Computed values

formula & space group & case & functional & remark & result \\
\hline
loss of one H atom from adsorbed RuH(PF$_3$)$_4$ to the Ru(0001) surface, leaving Ru(PF$_3$)$_4$* and H* & - & - & rev-vdW-DF2 & this method missed its lab check; a bond is so stretched that an adsorbate may be little more than its pieces; the barrier may be too low, as DFT didn't follow the whole path & reaction barrier measured from the adsorbed reactant 0.45 eV \\
aqueous cleavage of the Si-O bond of Si(OH)-O at a corner of the cube Si8O12, whose other corners bear H (a cluster model of SiO2) by H3PO4 & - & 1 M etchant, 3 more waters treated explicitly, associative channel & LC-ωPBE-D3(BJ)/SMD//B3LYP-D4 & this method missed its lab check & Gibbs free energy of association of the separated reactants into the reactant complex at 25 °C 10.9 kJ mol⁻¹; relative Gibbs energy of TS1 (Si-O formation, 25 °C, separated reactants taken as zero) 62.4 kJ mol⁻¹; ΔG of the adduct intermediate with respect to the separate reactants at 25 °C 57.4 kJ mol⁻¹; G$_{rel}$ of the second TS (Si–O bond rupture with 2 H transfers, 25 °C, isolated reactants = 0) 75.1 kJ mol⁻¹; Gibbs free energy change from the separated reactants to the product complex at 25 °C 27.0 kJ mol⁻¹ \\
gaseous HfF2Cl & - & name: chlorodifluorohafnium & ωB97X-D3(BJ) & - & r(Hf-F) (center to ligand) 1.904 Å; Hf–Cl distance 2.343 Å; angle between the Hf–Cl and Hf–F bonds 121 °; bond angle ∠(F–Hf–F) 118 ° \\
methylated amorphous SiO$_2$ with 2.8 × 10¹⁴ Si-CH$_3$/cm² and 1.4 × 10¹⁴ OH/cm² (SiOCH model) & - & reaction O-H* + MoO2Cl2 → O-MoO2Cl* + HCl at a full inhibitor layer of acetic acid (bound by AcOH + OH* → C2H3O2* + H2O; 0.7 per nm²), cell footprint 1.45 nm² & r2SCAN+rVV10 & one patch of a glass that a learned potential made; the slab may have a lower form & Bader atomic charge of the O atom taking part in the reaction, at the transition state -1.43 e; Bader atomic charge of the H atom taking part in the reaction, at the transition state 0.50 e; Bader atomic charge of the Mo atom taking part in the reaction, at the transition state 2.55 e; Bader atomic charge of the Cl atom taking part in the reaction, at the transition state -0.52 e \\
germanium-doped ZrO$_2$ in the polar Pca2_1 phase, Ge on 6.25% of cation sites & - & polar-phase (111) in-plane lattice, ε$_∥$ = +2%, this phase in its lowest-energy epitaxial orientation, single quasirandom Zr$_{30}$Ge$_2$O$_{64}$ supercell & HSE06 on r2SCAN+rVV10 geometries & not checked against measurements; the best-oriented polar phase is strongly distorted & calculated band gap E$_g$ (counting any defect levels) 5.49 eV \\
a-SiN:H ([H] = 20 at.%, cell composition Si$_{44}$N$_{62}$H$_{26}$) & - & reaction Si-N + H2S → Si-SH + H-N of one molecule with one Si-N bond, mean from a sample of 3 typical bonds & PBE0-D3(BJ) on r2SCAN+rVV10 geometries & the same calculation in r2SCAN+rVV10 missed its lab check on reaction energies; the glass is a bond-switching model; many such bonds gave no path; at some sites the attacked bond doesn't fully break; at some sites it includes a lasting rearrangement of the glass & net reaction energy E$_{rxn}$ (reference: molecule in vacuum and empty glass matrix, negative values favorable) 1.72 eV \\
near-surface H diffusion into the Si-terminated CoSi$_2$(111) slab & - & the most weakly bound atom of an adsorbed layer of 10.1 H atoms/nm² (5 per cell), with the others left on the surface, from its most stable site up to 2.58 Å deep to that 2.58 to 5.16 Å deep, no tunneling & rev-vdW-DF2 + harmonic transition-state theory & not checked against measurements; the thin clean slab is slightly more stable with its upper planes slid & common logarithm of the first-order rate constant (s⁻¹) at 200 °C 10.7; common logarithm of the first-order rate constant (s⁻¹) at 300 °C 11.1; common logarithm of the first-order rate constant (s⁻¹) at 400 °C 11.4 \\
gaseous RuH(OOSi(OSiH3)3)(tmm)(CO)2 & - & tmm: trimethylenemethane & ωB97X-D3(BJ) & a species has a lower, rearranged form & molecular dipole moment 5.32 D \\
O-deficient orthorhombic Pca2_1 HfO$_2$ with uncompensated vacancies on 6.25% of the O sites & - & unstressed Hf$_{32}$O$_{60}$ supercell, single-domain, long axis labelled 1, positive 3 along the polarization relative to the fluorite parent phase & GGA-PBEsol & not checked against measurements & piezoelectric coefficient d$_{33}$ -5.2 pm/V; piezoelectric coefficient d$_{31}$ -1.3 pm/V; piezoelectric coefficient d$_{32}$ -1.9 pm/V; piezoelectric coefficient d$_{15}$ -1.3 pm/V; piezoelectric coefficient d$_{24}$ 8.4 pm/V; film piezoelectric modulus d33,f under substrate clamping, along c -6.25 pm/V \\
the reaction SiFN(CH3)2* → N(CH3)2* + SiF* on Si-terminated C54-TiSi2(111) & - & - & harmonic transition-state theory on RPBE//rev-vdW-DF2 & a lower minimum than the products' lies just after the saddle & log10 of the backward rate constant in site⁻¹ s⁻¹ at 300 °C and unit coverages 11.4 \\
gas-phase DEA process e⁻ + Fe(O$_2$CH) → Fe + O$_2$CH⁻ & - & - & r2SCAN-D4//ωB97X-D3(BJ) & not checked against measurements; a ground state's spin is unsure & thermodynamic threshold energy at 0 K 0.61 eV \\
Hf-doped In$_2$O$_3$ (Ia-3, 6.25% of In sites substituted, 1.9×10²¹ cm⁻³) & - & dopants: neutral and periodic, site neighbors: 6 O, lattice: undoped r2SCAN, site symmetry: 2, SOC: off & LAK on r2SCAN geometries & not checked against measurements; another form is close in energy, and other methods may prefer it & ε$_F$ − ε$_c$ for the undoped host with a jellium background at matched electron concentration 1.660 eV \\
gaseous MoCp2(OMe)2 & - & name: bis(cyclopentadienyl)dimethoxomolybdenum & ωB97M-V//ωB97X-D3(BJ) & a ground state's spin is unsure & Mo 4d component of the MO hosting the attached electron after anion rearrangement 62 %; O 2p component of the MO hosting the attached electron after anion rearrangement 18 %; C 2p component of the MO hosting the attached electron after anion rearrangement 15 %; spatial extent (rms radius) of the excess-electron orbital in the anion at its rearranged geometry 1.8 Å \\
a-InGaZnO$_4$ at a low density of 5.53 g/cm³ & - & hydroxyl's O at interstitial H (charge -1; with two electrons trapped on metals) & r²SCAN & such values missed their lab check; a learned potential made the glass; some sites may ionize in a larger cell; some sites aren't minima in HSE06; most sites include a lasting rearrangement of the glass; most sites are probably less stable than at charge +1 & unsigned ¹⁷O QCC (C_Q), avg. of 32 sites 5.86 MHz; smallest absolute ¹⁷O quadrupole coupling constant C_Q among 32 sites 3.75 MHz; ¹⁷O NMR quadrupolar coupling magnitude abs(C_Q), highest of 32 sites 7.18 MHz; 1σ variation over 32 sites in the unsigned ¹⁷O NMR quadrupolar coupling C_Q 0.89 MHz; ¹⁷O NMR quadrupolar coupling magnitude abs(C_Q), averaged over the 5 sites with 1 O–Ga and 1 O–Zn bonds each 6.59 MHz; size of the quadrupole coupling C_Q of ¹⁷O (mean over the 3 sites where it's bonded to 2 In) 5.86 MHz \\
Ir-on-Ir(111) thermal ALD with Ir[MeC(NMe)2](CO)$_2$ and Si$_2$H$_6$ half-cycles & - & doses: 10 Pa for 2 s then 100 Pa for 10 s, with 5 s purges, Me-amd: N,N'-dimethylacetamidinate & a mean-field microkinetic model on r2SCAN+rVV10//rev-vdW-DF2 (worse than guessing on published processes) & this model missed its lab check; the model has no sink for the precursor's carbon, so any that stays limits growth; unlimited, CVD-like growth from an endless supply of gas, with solid SiC favoured & net areal density of Ir atoms added per cycle at 300 °C 0.75 atoms/nm²; net areal density of Ir atoms added per cycle at 400 °C 28 atoms/nm² \\
diamond cubic Si & Fd-3m & vacancy of Si next to interstitial H, net spin 0 μB at charge +1 and 1 μB at charge 0 & HSE & such barriers missed their lab check, and real ones can be far lower & Marcus-theory energy barrier to hole capture, initial charge 0 0.00 eV \\
the reaction C2H2* → CHC* + H* on Si-terminated NbSi2(10-12) & - & - & RPBE//rev-vdW-DF2 & - & reaction barrier measured from the adsorbed reactant 1.08 eV; TS energy vs. gas-phase reactant -1.00 eV \\
gas-phase DI channel e⁻ + ZrH$_2$Cl$_2$ → 2e⁻ + ZrH$_2$Cl⁺ + Cl & - & - & ωB97M-V//ωB97X-D3(BJ) & not checked against measurements & thermodynamic threshold energy at 0 K 12.69 eV \\
splitting of adsorbed CH$_3$CH$_2$CH$_3$ into adsorbed CH$_3$CH$_2$CH$_2$ and one hydrogen adatom on the silicon-terminated (10-11) plane of hexagonal MoSi$_2$ & - & - & harmonic transition-state theory on RPBE//rev-vdW-DF2 & the reactant is unbound in this method, so this means little & log₁₀ of the forward rate constant k$_f$ (s⁻¹) at 200 °C -5.7; log₁₀ of the forward rate constant k$_f$ (s⁻¹) at 300 °C -2.7; log₁₀ of the forward rate constant k$_f$ (s⁻¹) at 400 °C -0.6 \\
substitutional S on the Sn site in a freestanding puckered SnS monolayer & - & - & rev-vdW-DF2 & the same atoms are lower as another defect; one charge is never the lowest in HSE06 (negative U); an unsure charge correction; such values missed their lab check & transition level ε(-/2-) measured from the VBM 0.70 eV; transition level ε(-/2-) measured down from the CBM 0.81 eV; (-1/-2) charge transition level relative to the vacuum level -4.09 eV \\
cubic ordered In$_{0.75}$Al$_{0.25}$As & P-43m, No. 215 & Ta$_{\mathrm{i}}$ center, alloy with ordered site occupancies & r2SCAN+rVV10 with HSE06 band edges & a lower state may be missing; a further charge may be stable & lower limit of the stable charge states 0.00 e \\
4H-SiC & P6$_3$mc, No. 186 & Fe$_{\mathrm{Si}}$ center, 4H polytype, charge +1, spin 3/2, on the hexagonal site of Si, about C3v symmetry, nucleus: Si with 4 C at 1.88 to 1.89 Å, 3.08 Å from the atom with the most spin, mean of 3 alike & HSE & the ground state is unsure & net spin within the atom's Voronoi cell 0.016 electrons; s-projected spin magnetization within the atom's PAW sphere 0.001 electrons; PAW-sphere p spin population of the atom 0.003 electrons; N$_d$↑ − N$_d$↓ in the atom's PAW sphere 0.004 electrons \\
amorphous GaZnO_x (Ga/Zn = 5/1) & - & O atom (bonded to 2 Ga and 1 Zn at 1.82 to 2.05 Å) (the lower in coupling of 2 such), no defects, quench #2 & r2SCAN with semicore states & such values missed their lab check; a learned potential made the glass & ¹⁷O NMR quadrupolar coupling parameter C_Q 5.52 MHz \\
boron-doped wurtzite AlN (8.33% of cation sites) & - & (0001)-oriented film at 0% biaxial strain, single Al$_{44}$B$_4$N$_{48}$ special quasirandom structure & r2SCAN+rVV10 & not checked against measurements & longitudinal bulk acoustic wave velocity along the c axis, open circuit 11.25 km/s \\
near-interface oxygen vacancy in a-HfO$_2$/a-InGa$_3$Zn$_2$O$_8$ & - & 0.7 Å into the amorphous InGa3Zn2O8 from interface 2, total charge 0, reaction: the O vacancy + H2 → 2 H on its cations & r²SCAN & one path at one site in one model; may include a change elsewhere in the stack; not checked against measurements & final-state energy relative to the isolated neutral site and gas-phase H$_2$ -0.66 eV \\
hexagonal GaN & - & Li$_{\mathrm{i}}$ center, defect charge of +1 & r²SCAN & - & on-site spring constant k$_{min}$ of lithium in the most compliant direction 5.7 eV/Å²; on-site force constant of Li along the intermediate principal axis 8.9 eV/Å²; maximum principal value of the onsite force-constant tensor Φ$_{ii}$ of the lithium atom 8.9 eV/Å² \\
tetragonal (P42/nmc) phase of Hf$_{0.5}$Zr$_{0.5}$O$_2$ doped with Mn on 9.38% of cation sites, with 4.69% of the O sites vacant for charge compensation & - & fully relaxed Zr$_{15}$Hf$_{14}$Mn$_3$O$_{61}$ supercell, one special quasi-random structure & HSE06 on r2SCAN+rVV10 geometries & not checked against measurements; the tetragonal cell is distorted, and is tetragonal only on average; an electronic state is unsure & HOMO offset relative to the polar orthorhombic Pca2_1 phase, with levels aligned at the anions -0.34 eV; conduction band edge relative to that of the polar Pca21 phase, with levels aligned at the anions 0.23 eV \\
Pbcn-phase ZrO$_2$:Mo (Mo on 12.5% of cation sites) with compensating cation vacancies on 6.25% of cation sites & - & fully relaxed Zr$_{26}$Mo$_4$O$_{64}$ supercell, one special quasi-random structure & GGA-PBEsol & not checked against measurements & ΔE vs. Pca2_1 16.4 meV per formula unit \\
boron-doped wurtzite GaN (8.33% of cation sites) & - & (0001)-oriented film at -1% biaxial strain, single Ga$_{44}$B$_4$N$_{48}$ special quasirandom structure & r2SCAN+rVV10 & - & average Born effective charge of Ga perpendicular to the c axis 2.61 e; mean BEC of Ga along c 2.75 e; average Born effective charge of B perpendicular to the c axis 2.35 e; mean BEC of B along c 2.46 e; average Born effective charge of N perpendicular to the c axis -2.59 e; mean BEC of N along c -2.73 e \\
aqueous reaction Si(NHSiH$_3$)$_2$F-NHSiH$_3$ + OH⁻ (Si–N scission, SiN_x cluster model) & - & 1 M etchant, 3 more waters treated explicitly, associative channel & PBE0-D3(BJ)/SMD//B3LYP-D4 & this method missed its lab check & Gibbs free energy of association of the separated reactants into the reactant complex at 25 °C 28.5 kJ mol⁻¹; ΔG at 25 °C from the separated reactants to the first transition state (Si–O bond formation with hydrogen transfer) 57.2 kJ mol⁻¹; ΔG for forming the first intermediate, an adduct, from the separate reactants at 25 °C -5.8 kJ mol⁻¹; G(INT2, adduct) − G(separated reactants) at 25 °C 24.9 kJ mol⁻¹; ΔG(TS3, Si–N cleavage + H transfer) vs. separated reactants at 25 °C 25.2 kJ mol⁻¹; Gibbs free energy change from the separated reactants to the product complex at 25 °C -31.9 kJ mol⁻¹ \\
6.25 cat% Sr-doped polar orthorhombic ZrO$_2$ (Pca21) with charge-compensating vacancies on 3.12% of the oxygen sites and dopants sequentially filling neighboring cation layers perpendicular to the c axis & - & unstressed Zr$_{30}$Sr$_2$O$_{62}$ supercell, single-domain, long axis labelled 1, positive 3 along the polarization relative to the fluorite parent phase & HSE & not checked against measurements & elastic stiffness coefficient c44 (Voigt notation) 74 GPa; elastic stiffness coefficient c55 (Voigt notation) 62 GPa; elastic stiffness coefficient c66 (Voigt notation) 92 GPa \\
amorphous InZnO_x (In/Zn = 1/3) & - & O atom (neighbours Zn at 1.84 Å (which has 3 O), Zn at 1.92 Å (4 O), Zn at 2.01 Å (4 O), Zn at 2.12 Å (5 O); 2.83 Å from the defect) at an O vacancy (charge +2; the missing O was bonded to 2 In and 1 Zn; nearest metals In at 2.3 Å, Zn at 2.3 Å, In at 2.7 Å, Zn at 2.8 Å and Zn at 2.9 Å) & LAK on r2SCAN geometries & such values missed their lab check; a learned potential made the glass & ¹⁷O NMR quadrupolar coupling parameter C_Q 2.55 MHz; EFG asymmetry parameter η 0.16 \\